DFT results

Sc2 Te4 Zr1 (Cmmm) was studied in PBEsol (remark: without LO-TO splitting), where its highest zone-center phonon equals 241 cm-1.
Within LDA, As2 Hf1 (P4/nmm) (remark: doubtful: it includes the strain energy of another functional's geometry) is found to have a formation energy of -0.80 eV/atom.
Hg1 Mg1 Se2 Te2 Zn2 (C2) was studied in r2SCAN, where its formation energy equals -0.70 eV/atom.
Within r2SCAN, As2 Ba1 Ca1 (P-6m2) is found to have a calculated smallest direct gap of 0.748 eV.
Within HSE06, TaIr2Cu (I4/mmm) (+1.6% biaxial strain in the (001) plane, other dimensions held) is found to have a density of states within about 0.2 eV of the Fermi level of 0.308 states/eV per atom, a mean Fermi velocity of 8.114 10⁵ m/s, an energy relative to the unstrained cell of 12.79 meV/atom and a mean in-plane stress, positive in tension of 8.546 GPa.
Au2 Zn1 Zr1 (P4/mmm) was studied in PBEsol (remark: without LO-TO splitting), where its highest zone-center phonon equals 178 cm-1.
La1 Si3 Ta1 (P6₃/mmc) was studied in LDA, where its calculated band gap equals 0.00 eV.
Within BEEF-vdW, CuC₂NH₂I (P-1) (remark: doubtful) is found to have a hole mass (harmonic mean over directions) of 1.224 m_e.
Within LDA (VWN), Al4 Fe1 Ni3 (P4/mmm) is found to have a density of states within about 0.2 eV of the Fermi level of 0.591 states/eV per atom.
Ag1 Au2 Co1 In2 (C2) was studied in PBEsol (remark: not the ground state; doubtful), where its lattice constant a equals 9.092 Å.
Within r2SCAN, Co1 Cu1 Pd8 (Cmmm) (P = 6 GPa) is found to have a magnetic moment of 0.46 μB/atom.
L12 FePd₃ (P = 7.5 GPa) was studied in PBEsol (remark: without LO-TO splitting), where its highest zone-center phonon equals 245 cm-1.
Ag1 Li1 O2 (Pmna) was studied in HSE12s+SOC, where its calculated smallest direct gap equals 3.026 eV.
Within PET-OMAD-S (machine-learned potential), Hg5 Mg1 Se4 Te2 (P3m1) (remark: without LO-TO splitting) is found to have a highest zone-center phonon of 248 cm-1.
Within PBEsol, Ba1 I1 S6 Tl1 (P-6m2) (remark: doubtful) is found to have a density of states within about 0.2 eV of the Fermi level of 0.276 states/eV per atom.
Ag1 B1 Hg2 Te4 (I-4) was studied in mBJ, where its electron effective mass equals 0.06 m_e.
Hf2Ru6B (Fm-3m) was studied in SevenNet-0 (machine-learned potential), where its longitudinal speed of sound in a polycrystal equals 5.007 km/s, its transverse speed of sound in a polycrystal equals 2.082 km/s and its elastic Debye temperature equals 286.4 K.
Within rev-vdW-DF2, C4 Pb7 Si3 (R3m) is found to have a density of states within about 0.4 eV of the Fermi level of 0.364 states/eV per atom.
Within B3PW91, As6 Ga1 In5 (P-4m2) is found to have a calculated smallest direct gap of 0.686 eV.
Hf3 Se2 (I4/mmm) was studied in HSE06+D3(BJ), where its bulk modulus equals 101 GPa.
Ba4 Br1 H1 N2 (R-3m) (+0.75% (0001) biaxial strain) was studied in r²SCANh+SOC, where its calculated band gap equals 1.92 eV.
Within r2SCAN, Ge2Sn4SiC (Amm2) (+1.6% uniaxial strain along [100], other dimensions held) is found to have a mean distance to the nearest neighbour of 2.344 Å, a shortest distance from Ge to its first shell of neighbours of 2.073 Å and a longest distance from Ge to its first shell of neighbours of 2.073 Å.
Ca2 Fe1 O6 Zr1 (Fm-3m) (at the lattice parameters of Ba₂ZrFeO₆) was studied in r2SCAN, where its magnetic moment equals 0.40 μB/atom.
Within r2SCAN, Co2 Si3 Ta1 (P-4m2) is found to have a density of states within about 0.2 eV of the Fermi level of 0.391 states/eV per atom.